[PBEsol on HSE06 geometries] β-Si3N4, Hg_Si center, charge +1, spin 3/2, about C1 symmetry, nucleus: N with 2 Si at 1.74 Å and 1 Hg at 2.13 Å, with the most spin (remark: the ground state is unsure): isotropic ¹⁴N hyperfine coupling a = 8.70 MHz, axial ¹⁴N hyperfine coupling b (A∥ = a + 2b) = 6.92 MHz, quadrupole coupling eQVzz/h of ¹⁴N = 1.51 MHz, net spin on the atom (in its Voronoi cell) = 0.655 electrons
[PBEsol ΔSCF on r2SCAN+rVV10 geometries] hydroxylated (-111) face of monoclinic-phase ZrO2 bearing 4.5 bridging OH groups per square nanometer, O atom (bonded to C; one of 2 alike) of intact adsorbed tricarbonyl(1,3-cyclohexadiene)ruthenium, adsorbed at a surface density of 0.75 × 10¹⁴ per cm² (remark: not checked against measurements): core-level O 1s binding-energy shift (relative to O bonded to C in gaseous Ru(chd)(CO)3) = -0.40 eV
[DD-PBE0 on HSE06 geometries] monoclinic Ga2O3, Li_i–Zn_Ga, charge +2, spin 1, on the Ga site with 4 O at a mean 1.84 Å, about Cs symmetry, nucleus: Ga with 4 O at 1.83 to 1.86 Å, 3.25 Å from the atom with the most spin: quadrupole coupling eQVzz/h of ⁶⁹Ga = -18.5 MHz, net spin on the atom (in its Voronoi cell) = -0.004 electrons
[r2SCAN+rVV10] bilayer of GaSe-type Ga2SSe (Se-Ga-Ga-S from the bottom) on PtSe2 sliding from AbC AccA to AbC BaaB stacking, bottom-up stacking notation, uppercase anions, strained into a commensurate 1×1 cell (remark: not checked against measurements): lattice constant = 3.675 Å, biaxial strain of the PtSe2 layer = -0.32 %, biaxial strain of the GaSe-type Ga2SSe (Se-Ga-Ga-S from the bottom) layer = 0.31 %, magnitude of the electrostatic potential step across a lone GaSe-type Ga2SSe layer on this lattice = 0.214 V, change in the electrostatic potential step (vacuum above minus below) = -95.7 mV, switchable 2D polarization (half the magnitude of the change in the vertical dipole per area) = 0.424 pC/m